Q: What does DFT-r2SCAN give for vacancy-type Frank partial with interstitial C at its core, in Si (#227) (Burgers vector 1/3⟨111⟩, line along ⟨110⟩, fault plane (111), core structure: 5/7 ring, with every atom fourfold, one defect per 15.4 Å of line)?
A: The dNN(C) at the dislocation core, q = 0 is 1.89 Å, the net atomic charge of C at the dislocation core from Löwdin population analysis, charge state 0 is -0.89 e, the distance from the dislocation core center to the most stable site, q = 0 is 0.9 Å and the excess Voronoi volume of its most stable site in the clean dislocation core, for charge state 0 is 0.8 %.

Q: What does DFT-r2SCAN give for Si-site C at the C core of the vacancy-type Frank partial dislocation in SiC (#186) (4H polytype, b = 1/4[0001], line direction ⟨11-20⟩, fault plane (0001), lowest-energy core found, one defect every 12.3 Å along the line)?
A: The d_min(C–X) in bulk, X = any neighboring atom, charge state 0 is 1.67 Å, the Löwdin charge of C in the bulk, charge state 0 is 0.11 e and the defect-induced volume change upon relaxation in the bulk, charge 0 is -9.8 Å^3.